First-principles data

Crystal & Symmetry & Case & Theory & Remark & Shortest In-As bond length at the In core [angstrom] & Largest In–As bond distance at the In core [angstrom] & Homonuclear In-In bond length, In core [angstrom] \\
\hline
indium arsenide (InAs) & F$\bar{4}$3m & 90-degree Shockley partial, Burgers vector 1/6⟨112⟩, line along ⟨110⟩, glide plane (111), core structure: glide set, with the double-period reconstruction, dipole array with cores 21 Å apart & r2SCAN meta-GGA & not checked against measurements & 2.60 & 2.78 & 2.81 \\